crystal & space group & system & theory & work function [eV] \\
\hline
NaTa3N5 & Cmcm & (023) surface & r2SCAN meta-GGA & 3.39 \\
tetragonal AlMnFe$_{2}$ (110) & I4/mmm & - & r2SCAN meta-GGA & 4.26 \\
tetragonal AlNi$_{4}$Fe$_{3}$ (112) & I4/mmm & - & r2SCAN meta-GGA & 4.43 \\
tetragonal SnTi$_{5}$Sb$_{2}$ (111) & I4/mcm & - & r2SCAN meta-GGA & 4.04 \\